DFT (r2SCAN) gives a neutral V-on-Zr antisite (4-fold site) in Zr2VS4Te2 [Cm] (27-atom cell) a density of states within about 0.4 eV of the Fermi level of 0.383 states/eV per atom, a spin polarisation near the Fermi level of 59.61 %, a net spin moment of the cell of 5.375 μB and a largest spin moment on one atom of 1.509 μB. hybrid DFT (HSE06) gives Pb substituting for W in WAl12 [Im-3] (1 in 4) (remark: doubtful) a substitution energy of 3.64 eV. r2SCAN+rVV10 gives an antimony dopant on a vanadium site (Sb<sub>V</sub>) in monoclinic V<sub>2</sub>HfO<sub>6</sub> [C2/m, no. 12] (substituted fraction x = 1/6) a net spin moment of the cell of 4 μB and a largest spin moment on one atom of 0.785 μB. r2SCAN+SOC predicts that a neutral germanium-on-vanadium antisite (Ge<sub>V</sub>) (6-fold site) in monoclinic GaV<sub>5</sub>Ge<sub>2</sub> [C2/c, no. 15] (32-atom supercell, referenced to the pure elements) (remark: doubtful: it includes the strain energy of another functional's geometry) has a formation energy of 1.93 eV. DFT (r2SCAN) gives Zn3Al5 [R-3m] a density of 4.438 g/cm³, a mean distance to the nearest neighbour of 2.767 Å, a lattice constant a of 5.659 Å, a lattice constant c of 13.40 Å and a mean distance from Al to its 6 nearest neighbours of 2.767 Å. EAM (force field) gives Zr4Al [I4/m] a volume of 22.6 Å³/atom. hybrid DFT (HSE06) predicts that a (11-20) slab of trigonal GaFeCsF<sub>6</sub> [P312, no. 149] (5.4 Å thin film) has an ionization potential of 5.29 eV. hybrid DFT (HSE06) gives a (001) slab of monoclinic Pd<sub>5</sub>Se<sub>2</sub> [C2/c, no. 15] (10.9 Å thin film) a computed band gap of 0.00 eV.